Calculated properties

Sr7Cu8MgO16 in Cm; r2SCAN+U; largest atomic magnetic moment: 0.54 Bohr magnetons; magnetization: 0.00 T
AcGaO3 in Pm-3m; r2SCAN+rVV10; crystal density: 9.42 g/cc; energy relative to competing phases: -85 meV per atom; atomization energy per atom: 6.13 eV atom⁻¹
Ag5SiO4 in Pnnm, No. 58; r2SCAN (on a learned potential's structures, which DFT didn't relax again where its forces were small, with any size correction from that potential's own relaxations) (remark: here with no correction for the supercell's size); interstitial Cu migration barrier along the lowest-energy path: 0.631 eV
La3Pt5 in P-62m, No. 189; DFT-r2SCAN; ΔHf: -1.21 eV atom⁻¹
Sr3Zn2Sb4 in C2/m, element: Sb; DFT-r2SCAN; difference between the highest and lowest ¹²¹Sb site isomer shifts: 0.38 mm/s; ¹²¹Sb quadrupole coupling constant: 16.65 mm/s
AgPS in Pnma, No. 62, Mg_i; the study of a defect in HSE06 (in r2SCAN's lattice); HSE06 donor charge transition level below the conduction band minimum: 0.40 eV; min(ET − EV, EC − ET) for the deepest defect level in HSE06: 0.40 eV
Nd8NiGa7O24 in P-1, No. 2; r2SCAN+U; crystal density: 7.50 g/cc
InTe2Se in P21/m, No. 11; rev-vdW-DF2; atomic volume: 29.8 Å³ per atom
V2O3(SeO4)2 in P21/c, No. 14; DFT-r2SCAN; crystal density: 3.20 g/cc; energy relative to competing phases: 31 meV per atom; atomization energy per atom: 4.47 eV atom⁻¹
Ag16Hg7Ge8NbS32 in P1, No. 1; DFT-r2SCAN; crystal density: 5.40 g/cc; energy relative to competing phases: 39 meV per atom; atomization energy per atom: 3.13 eV atom⁻¹
Sc16MgCo24Ir7 in C2/m; DFT-r2SCAN; atomic volume: 14.5 Å³ per atom
NaIrSe2 in R-3m, No. 166; r2SCAN+rVV10; atomic volume: 20.1 Å³ per atom